Computed values

r²SCAN+U predicts that rhombohedral Mo1 O6 Y3 in R-3, #148 (at 600 K) has a phonon frequency below which 50% of the heat is carried for a grain size of 100 nm of 84 cm⁻¹ and a phonon frequency below which 90% of the heat is carried for a grain size of 100 nm of 201 cm⁻¹.